{"formula": "SnSiGe2Se8", "sg": "C2", "xc": "BEEF-vdW", "excess enthalpy over a mechanical mixture of C2 SnGe3Se8 and C2 SnSi3Se8 [meV/atom]": 0.963}